Simulation summary

With GGA-PBE, we obtain for MgZn5S6 (space group P31m, #157) (remark: doubtful: it includes the strain energy of another functional's geometry) an energy of mixing from ZnS and MgS in the P63mc structure of 3.828 meV/atom.